DFT results

## wurtzite aluminum nitride in P63mc, substitutional P impurity at the Al site (P_Al), charge -3, spin 1/2, about C1 symmetry, nucleus: Al with 4 N at 1.85 to 1.90 Å, 4.67 Å from the atom with the most spin
PBEsol on HSE06 geometries results
remark: this charge is never the stable one; the isotropic part lacks core polarization
isotropic ²⁷Al HFCC: 13.1 MHz
b(²⁷Al) = (A_∥ − A_iso)/2: 1.15 MHz

## sapphire (aluminum oxide), substitutional Fe impurity at the Al site (Fe_Al), charge -2, spin 3/2, about C3 symmetry, nucleus: Al with 6 O at 1.89 to 1.93 Å, 2.77 Å from the atom with the most spin
PBEsol on HSE06 geometries results
remark: the isotropic part lacks core polarization
isotropic ²⁷Al HFCC: -0.96 MHz
b(²⁷Al) = (A_∥ − A_iso)/2: 0.91 MHz